First-principles data

At the DFT (PBE) level, 8H-SiC [P6_3mc] (+1.6% uniaxial strain along [1-100]) shows an average transverse strain of -0.218 %.
According to DFT (PBEsol), PtCo3SnS2 [R-3m] (-1.6% uniaxial strain along [0001]) has an average transverse strain of 0.551 %.
At the DFT (PBEsol) level, SrBi2O6 [P-31m] (-3% uniaxial strain along [0001]) shows an average transverse strain of 0.575 %.
According to DFT (PBEsol), RuCo2Si6 [P-3m1] (+1.5% uniaxial strain along [0001]) has an average transverse strain of -0.506 %.
At the DFT (r2SCAN) level, rutile IrO2 (-1% uniaxial strain along [001]) shows an average transverse strain of 0.350 %.
At the DFT-LDA level, Li2N2S3O3 [C2] (+2% uniaxial strain along [100]) shows an average transverse strain of -0.426 %.
According to DFT (PBEsol), InAlO3 [R32] (+1.5% uniaxial strain along [1-100]) has an average transverse strain of -0.477 %.
At the DFT (PBE) level, Na4SnS4 [P-42_1c] (-1% uniaxial strain along [110]) shows an average transverse strain of 0.185 %.